First-principles data

Within DFT (PBEsol), substitutional N on the O site (site 1 of 2) in NaLa2TaO6 in R3 (1 out of 24) is found to have a total spin magnetic moment of the cell of 1 μ_B and a maximum atom-resolved spin moment of 0.610 μ_B.
SrMg3Hf2Zr2Sb8 in C2/m was studied in DFT (PBEsol), where its ΔH_f equals -0.46 eV atom⁻¹.
Within rSCAN, a nanosheet of BiSbSTe2 in Cm (number of layers: 1) (remark: doubtful: it includes the strain energy of another functional's geometry) is found to have a ΔH_f of -0.18 eV atom⁻¹.
SrFeGa4 in Pmma was studied in r²SCAN+rVV10, where its DOS within ~0.4 eV of E_F equals 0.401 states/eV per atom, its spin polarisation of the electronic states near the Fermi level equals -34.79 % and its maximum atom-resolved spin moment equals 1.929 μ_B.
Within DFT (r2SCAN), a neutral N-site vacancy (site 5 of 6) in GaAl5N6 in Amm2 (48 atoms per supercell) is found to have a mean outward NN displacement Δr around the defect of -0.005 Å and a maximum host-atom displacement of 0.180 Å.
A (110) slab of Co8Si in I4/mmm (t_film = 10.4 Å) was studied in DFT (PBEsol), where its surface energy equals 3.13 J/m2.
Within r²SCAN+SOC, a neutral Ga-site vacancy (next to 2 As, 1 P and 1 Sb) in Ga4PAs2Sb in Amm2 (32-atom supercell, referenced to the pure elements) (remark: doubtful: it includes the strain energy of another functional's geometry) is found to have a defect formation energy of 2.74 eV.
Within hybrid DFT (HSE06), K2Pb2Ge2O7 in P-3 is found to have a cell length a of 5.807 Å and a lattice parameter c of 8.035 Å.
Within DFT (r2SCAN), substitutional Bi on the Co site in TiCoGe in P31m (1 out of 9) (remark: doubtful: the cells may be in different spin or electronic states, so their differences needn't come from the stated change) is found to have a substitutional energy of 3.40 eV.
In experiments on YbAu2 (I4/mmm), a = 3.627, c = 8.889 Å (CaC2 type). YbAu2 in I4/mmm was studied in DFT (r2SCAN), where its cell length a equals 3.713 Å and its volumetric mass density equals 15.07 g cm⁻³.
Within rVV10, a nanosheet of MnPdO4 in C2/m (2 layers thick) (remark: not the ground state) is found to have an ionization energy of 7.72 eV.
A (100) slab of Sr2Zn3As2O2 in I4/mmm (t_film = 4.1 Å) was studied in hybrid DFT (HSE06), where its surface energy equals 0.81 J/m2.
Within DFT (PBEsol), a (010) slab of SrYCuS3 in P21/m (t_film = 3.9 Å) is found to have a computed E_g (direct) of 1.983 eV.
Within hybrid DFT (HSE06), a (11-20) slab of MgZn3S3Se in P3m1 (t_film = 5.8 Å) is found to have an ionization energy of 6.63 eV.
Within DFT (r2SCAN), substitutional Cl on the S site (site 4 of 7) in Mg2Zn6S7Se in P3m1 (1 out of 21) is found to have a cell length a of 3.910 Å, a lattice parameter c of 25.47 Å, a ⟨d_NN⟩ (dopant site, 4-fold coordination) of 2.584 Å and a relative change in volume per atom of 1.718 %.
Within DFT (PBEsol), a (10-10) slab of SrSn2Se3 in P-3m1 (t_film = 7.4 Å) is found to have a computed band gap E_g of 0.42 eV.